Simulation summary

ωB97M-V//r2SCAN+rVV10 run on WCl5 on freestanding 1L-MoS2, adsorbed without dissociation, 0.72/nm² (remark: not checked against measurements) finished: ΔE_ads (negative means binding) = -0.56 eV
rev-vdW-DF2 run on O3 adsorption complex on clean Cu(100), adsorbed without dissociation, 0.99/nm² (remark: the same calculation in r2SCAN+rVV10 missed its lab check; at best metastable, as a reacted form is lower in r2SCAN+rVV10) finished: ΔE_ads (negative means binding) = -3.11 eV
r2SCAN+rVV10 run on HCl adsorbed on Si(111), with one CH3 on each top Si atom, coverage 0.87 per nm², intact (remark: not checked against measurements) finished: ΔE_ads (negative means binding) = -0.14 eV
ωB97M-V//r2SCAN+rVV10 run on propane adsorbed on hydroxylated α-Al2O3(0001), with 15.3 bridging OH per nm², adsorbed without dissociation, 0.73/nm² (remark: not checked against measurements) finished: ΔE_ads (negative means binding) = -0.37 eV
RPA@PBEsol//r2SCAN+rVV10 run on AlMe3 adsorbed on fluorinated monoclinic HfO2(-111), with 18.3 F per nm², adsorbed without dissociation, 0.76/nm² (remark: not checked against measurements; partly dissociated, with a bond stretched by over 18%; counts from the monomer, though the vapour can be largely dimers; the surface is metastable, as it has a lower form; at best metastable, as a reacted form is lower in r2SCAN+rVV10; a bond of the surface opens) finished: ΔE_ads (negative means binding) = -0.84 eV
rev-vdW-DF2 run on atomic O adsorbed on TiN(111), with a full layer of O in the places of the next N, coverage of 1.08 nm⁻² (remark: not checked against measurements; an idealized termination; a bond of the surface opens) finished: ΔE_ads (negative means binding) = -5.45 eV, adsorption energy relative to ½ O2 = -2.36 eV
ωB97M-V//r2SCAN+rVV10 run on CF2 on hydroxylated w-ZnO(0001) with 5.6 bridge-bonded OH per nm², adsorbed without dissociation, 0.92/nm² (remark: not checked against measurements; the slab has an unscreened polarization field; at best metastable, as a reacted form is lower in r2SCAN+rVV10; a bond of the surface opens) finished: ΔE_ads (negative means binding) = -2.25 eV
r2SCAN+rVV10 run on TiF4 on Ru(0001)-(1×1)-H with H in fcc hollow sites, adsorbed without dissociation, 0.99/nm² (remark: not checked against measurements) finished: ΔE_ads (negative means binding) = -0.33 eV
r2SCAN+rVV10 run on Sn(tBu)(NMe2)3 adsorbed on α-cristobalite SiO2(101) with 4.9 single silanols per nm², adsorbed without dissociation, 0.61/nm² (remark: this method missed its lab check) finished: ΔE_ads (negative means binding) = -1.35 eV
r2SCAN+rVV10 run on PCl3 adsorbed on bare Co(0001), coverage 1.19 per nm², intact (remark: this method missed its lab check; at best metastable, as a reacted form is lower in r2SCAN+rVV10) finished: ΔE_ads (negative means binding) = -1.83 eV
rev-vdW-DF2 run on sulfur adatom on a clean rhodium (111) surface, coverage of 1.01 nm⁻² (remark: the same calculation in r2SCAN+rVV10 missed its lab check) finished: ΔE_ads (negative means binding) = -5.61 eV
optB88-vdW//rev-vdW-DF2 run on Si2Cl6 adsorbed on the Si-terminated (10-11) surface of hexagonal MoSi2 (remark: the same calculation in rev-vdW-DF2 missed its lab check) finished: binding energy to the surface (negative if bound) = -0.72 eV, E_f [HCl(g)/SiH4(g)/H2(g) reference] = -5.63 eV
ωB97M-V//r2SCAN+rVV10 run on SiH4 adsorbed on bare rutile GeO2(110), coverage 0.93 per nm², intact (remark: not checked against measurements; depends on the slab's thickness; at best metastable, as a reacted form is lower in r2SCAN+rVV10) finished: ΔE_ads (negative means binding) = -0.54 eV
RPBE//rev-vdW-DF2 run on adsorbed Ti(C6H6)2 on the Al-terminated γ-TiAl(110) surface (remark: the same calculation in rev-vdW-DF2 missed its lab check) finished: binding energy to the surface (negative if bound) = 0.14 eV, formation energy with Ti(s), CH4(g) and H2(g) as reference states = 14.59 eV
r2SCAN+rVV10 run on pyrrole adsorbed on bare NiSi(010), in the setting Pnma, whose b is the shortest axis, adsorbed without dissociation, 0.89/nm² (remark: not checked against measurements; the thin slab distorts; the surface is metastable, as it has a lower form) finished: ΔE_ads (negative means binding) = -1.84 eV
vdW-DF2 run on BCl3 adsorbed on Mo(110)-(2×1)-O with 0.5 ML O in threefold hollows, adsorbed without dissociation, 0.89/nm² (remark: not checked against measurements; at best metastable, as a reacted form is lower in r2SCAN+rVV10) finished: ΔE_ads (negative means binding) = -0.42 eV
ωB97M-V//r2SCAN+rVV10 run on NH3 on unpassivated hexagonal La2O3(0001), adsorbed without dissociation, 0.83/nm² finished: ΔE_ads (negative means binding) = -0.69 eV
rev-vdW-DF2 run on H2 on the Al/Sc-terminated (111) surface of Al3Sc at an initial H coverage of 10.3 atoms nm⁻², 1.16 nm² surface supercell (remark: this method missed its lab check on clean surfaces) finished: binding energy to the surface (negative if bound) = -0.13 eV, ΔE_ads relative to the clean surface (positive = weaker adsorption) = 0.15 eV
r2SCAN+rVV10//rev-vdW-DF2 run on CO adsorbate on the CoSi(100) slab with mixed Co–Si termination and a pre-existing adlayer of 9.4 SiCl units per nm², 1.17 nm² surface supercell (remark: the same calculation in rev-vdW-DF2 missed its lab check on clean surfaces; the layer rearranges into a higher form than its reference, and a lower one may exist; the slab's lower magnetic state isn't used) finished: binding energy to the surface (negative if bound) = -0.26 eV, ΔE_ads relative to the clean surface (positive = weaker adsorption) = 2.01 eV
rev-vdW-DF2 run on BF3 adsorbed on W(110), with half a layer of O in threefold hollows (2×1), coverage 0.88 per nm², intact (remark: not checked against measurements) finished: ΔE_ads (negative means binding) = -0.50 eV
ωB97M-V//r2SCAN+rVV10 run on tricarbonyl(1,3-cyclohexadiene)ruthenium adsorbed on hydroxylated anatase TiO2(001), with 4.7 terminal OH per nm², adsorbed without dissociation, 0.78/nm² (remark: not checked against measurements; the real surface's reconstruction is left out) finished: ΔE_ads (negative means binding) = -0.82 eV
r2SCAN+rVV10 run on SiMe3(NMe2) adsorbed on Si0.5Ge0.5(100)-(2×1), with one Cl on each dimer atom, adsorbed without dissociation, 0.82/nm² (remark: not checked against measurements; one random arrangement of the alloy) finished: ΔE_ads (negative means binding) = -0.49 eV
RPBE//rev-vdW-DF2 run on TiCl4 adsorbed on the Cl-precovered Si-terminated C54-TiSi2(111) surface (5.9 Cl/nm²), 1.36 nm² surface supercell (remark: the same calculation in rev-vdW-DF2 missed its lab check on clean surfaces; the surface itself rearranges; the layer rearranges into a higher form than its reference, and a lower one may exist) finished: binding energy to the surface (negative if bound) = 1.49 eV, ΔE_ads relative to the clean surface (positive = weaker adsorption) = 0.82 eV
RPBE-D3//r2SCAN+rVV10 run on adsorbed F atom on GaN(10-10) with every outermost Ga capped by one NH2 and every outermost N by one H, coverage of 1.01 nm⁻² (remark: not checked against measurements; at best metastable, as a reacted form is lower in r2SCAN+rVV10) finished: ΔE_ads (negative means binding) = -2.45 eV, adsorption energy relative to ½ F2 = -1.47 eV